HSE06 on r2SCAN geometries run on amorphous In-Zn mixed oxide with a molar In-to-Zn ratio of 1:2, O atom (bonded to 1 In and 3 Zn; 3.24 Å from the defect) at interstitial H (charge -1; as H on metal; nearest metals Zn at 1.8 Å, In at 2.0 Å, Zn at 2.8 Å, Zn at 3.0 Å and In at 3.0 Å) (remark: such values missed their lab check; a learned potential made the glass; usually not the lowest form at this charge) finished: ¹⁷O quadrupole coupling constant (C_Q) = -1.83 MHz
RPBE//rev-vdW-DF2 run on the reaction Ti(CH3CH(CH2)O)(CH3CH(CH3)O)3* → Ti(CH3CH(CH3)O)3* + CH3CH(CH2)O* on Si/Ti-terminated Ti5Si3(0001) (remark: the program warned about an electronic state; the barrier may be too low, as DFT didn't follow the whole path; the top lies below the separated reactants or products) finished: transition-state energy relative to the adsorbed reactant = -0.02 eV